Computed values

According to r2SCAN meta-GGA, wurtzite-type AlN with zinc substituted on 8.33% and zirconium on 8.33% of the cation sites ((0001) growth plane, -2% biaxial strain, disorder represented by a single quasi-random Al40Zn4Zr4N48 supercell) (remark: the same calculation in HSE06 missed its lab check) has a calculated band gap (counting any defect levels) of 2.8 eV.

According to DFT (PBEsol), P42/nmc-phase HfO2 with 12.5% La and 6.25% Ge cation substitution, compensated by vacancies on 3.12% of the O sites (cell and ions relaxed to zero stress, single Hf26La4Ge2O62 SQS cell) (remark: not checked against measurements; the tetragonal cell is distorted, and is tetragonal only on average) has a calculated band gap (counting any defect levels) of 4.0 eV.

At the HSE06 hybrid DFT level, wurtzite ZnO with Ca on 4.17% of the cation sites (stress-free, one quasi-random Zn46Ca2O48 cell) (remark: this method missed its lab check) shows a calculated band gap (counting any defect levels) of 2.6 eV.

At the HSE06 hybrid DFT level, wurtzite-type GaN with calcium substituted on 16.7% and tantalum on 8.33% of the cation sites (cell and ions relaxed to zero stress, single Ga36Ca8Ta4N48 SQS cell) (remark: this method missed its lab check) shows a calculated band gap (counting any defect levels) of 2.5 eV.

At the HSE06 on r2SCAN+rVV10 geometries level, monolayer HfS2 on monolayer ZrS2 in antiparallel AbC AcB stacking (stacking listed bottom to top, anions in uppercase, layers strained to a common in-plane lattice constant) (remark: not checked against measurements) shows a calculated band gap of 1.9 eV.

At the DD-PBE0 on r2SCAN+rVV10 geometries level, SrTiO3 (perovskite, 8 f.u.) with H interstitial (×2) and Sr vacancy (×1) defects (Pm-symmetry configuration, lowest in energy of those found, stress σ = 0) (remark: not checked against measurements) shows a calculated band gap of 3.6 eV.

At the HSE06 on r2SCAN+rVV10 geometries level, ZrO2 (polar orthorhombic Pca2₁) doped with Ni on 3.12% of the cation sublattice and charge-balanced by vacancies on 1.56% of O sites (fully relaxed, one Zr31NiO63 SQS, uniform switching through the tetragonal P4_2/nmc structure) shows a calculated band gap (at the transition state) of 4.6 eV.

According to HSE06 on r2SCAN+rVV10 geometries, Hf0.5Zr0.5O2 in the polar orthorhombic Pca2_1 structure doped with Ge at 6.25% of cation sites and containing uncompensated O vacancies at 3.12% of O sites (zero stress, single Hf15Zr15Ge2O62 SQS, homogeneous polarization switching via Pbcm, O ions crossing the cation planes) has a calculated band gap (at the transition state) of 3.7 eV.

At the HSE06 hybrid DFT level, Zr-doped monoclinic HfO2 (P21/c) with 25% of cation sites substituted (cell and ions relaxed to zero stress, single Hf24Zr8O64 SQS cell) shows a calculated band gap (counting any defect levels) of 5.5 eV.

At the HSE06 on r2SCAN+rVV10 geometries level, Mg/Ta co-doped rocksalt AlN with 4.17% Mg and 2.08% Ta on the cation sites (cell and ions relaxed to zero stress, single Al45Mg2TaN48 SQS cell) (remark: this method missed its lab check) shows a calculated band gap (counting any defect levels) of 3.4 eV.

According to HSE06 on r2SCAN+rVV10 geometries, perovskite BaTiO3:Sn (1 Sn_Ti per 8 f.u.) (fully relaxed, space group R3m) (remark: not checked against measurements) has a calculated band gap of 4.0 eV.

At the HSE06 on r2SCAN+rVV10 geometries level, aluminum- and germanium-doped Pca2_1 Hf0.5Zr0.5O2 with the two dopants on 12.5% and 6.25% of the cation sites respectively and 3.12% of the O sites vacant for charge compensation (stress-free, single Hf13Zr13Al4Ge2O62 special quasirandom structure, lowest-barrier path found without constraints for polarization reversal in 32 formula units) (remark: the polar phase is strongly distorted) shows a calculated band gap (at the transition state) of 5.4 eV.

At the HSE06 hybrid DFT level, wurtzite AlN with Sc on 33.3% of the cation sites, with the dopants confined to every second basal plane (stress-free, Al32Sc16N48 cell) (remark: this method missed its lab check) shows a calculated band gap (counting any defect levels) of 4.8 eV.

At the HSE06 on r2SCAN+rVV10 geometries level, polar orthorhombic (Pca21) ZrO2 with Cd on 6.25% of the cation sites and compensating vacancies on 3.12% of the O sites (stress-free, one quasi-random Zr30Cd2O62 cell, uniform polarization reversal through the tetragonal structure) shows a calculated band gap (at the transition state) of 4.9 eV.

At the HSE06 hybrid DFT level, wurtzite GaN with Li on 4.17% of the cation sites and Zr on 8.33% of the cation sites (stress-free, one quasi-random Ga42Zr4Li2N48 cell) (remark: this method missed its lab check) shows a calculated band gap (counting any defect levels) of 2.8 eV.

According to r2SCAN meta-GGA, Ge-doped tetragonal Hf0.5Zr0.5O2 (P42/nmc) with 6.25% of the cation sites substituted (in-plane lattice fixed to the polar phase's (111) plane at 0% biaxial strain, most stable orientation of this phase, one Hf15Zr15Ge2O64 special quasirandom structure) (remark: not checked against measurements; the tetragonal cell has distorted in this method) has a calculated band gap (counting any defect levels) of 4.7 eV.

At the HSE06 on r2SCAN+rVV10 geometries level, rutile TiO2 with 1 Zr for Ti in 8 formula units ((110) film at -2% biaxial strain, space group Imm2) (remark: not checked against measurements; for one orientation of the dopants) shows a calculated band gap of 3.5 eV.

According to HSE06 on r2SCAN+rVV10 geometries, ZrO2 (polar orthorhombic Pca2₁) doped with Y on 6.25% of the cation sublattice and charge-balanced by vacancies on 1.56% of O sites ((111) growth plane, 0% biaxial strain, disorder represented by a single quasi-random Zr30Y2O63 supercell) (remark: not checked against measurements) has a calculated band gap (counting any defect levels) of 4.8 eV.

At the optB86b-vdW level, a parallel bilayer of SnS2 on HfS2 in AbC AbC stacking (sites lettered from the bottom, anions in capitals, strained to a common lattice) (remark: not checked against measurements) shows a calculated band gap of 1.1 eV.

At the HSE06 on r2SCAN+rVV10 geometries level, a 5-layer stack of MoS2 in AbA BcB CbC AcA CaC stacking (site letters run upward through the stack, cations lowercase and anions uppercase) (remark: not checked against measurements) shows a calculated band gap of 1.5 eV.

According to r2SCAN+rVV10//rev-vdW-DF2, CdCl2-type NiCl2 in R-3m (remark: open d shells are described poorly without a U; on a k-mesh that can miss the band edges) has a calculated band gap of 2.5 eV. Experimentally, it has a band gap of 4.7 eV.

According to HSE06 on r2SCAN+rVV10 geometries, gadolinium- and cerium-doped Pca2_1 Hf0.5Zr0.5O2 with the two dopants on 6.25% and 3.12% of the cation sites respectively and 1.56% of the O sites vacant for charge compensation (stress-free, single Zr15Hf14Gd2CeO63 special quasirandom structure, lowest-barrier path found without constraints for polarization reversal in 32 formula units) (remark: 4f levels left out) has a calculated band gap (at the transition state) of 3.6 eV.

At the r2SCAN meta-GGA level, (Zn, Ta) co-doped layered hexagonal AlN with 33.3% Zn and 16.7% Ta on the cation sites, layers held flat (cell and ions relaxed to zero stress, single Al24Zn16Ta8N48 SQS cell) (remark: the same calculation in HSE06 missed its lab check) shows a calculated band gap (counting any defect levels) of 1.5 eV.

At the DFT (PBEsol) level, zinc and silicon co-doped zinc blende GaN, 8.33 at.% Zn and 8.33 at.% Si on the cation sublattice (cell and ions relaxed to zero stress, single Ga40Zn4Si4N48 SQS cell) (remark: the same calculation in HSE06 missed its lab check) shows a calculated band gap (counting any defect levels) of 1.3 eV.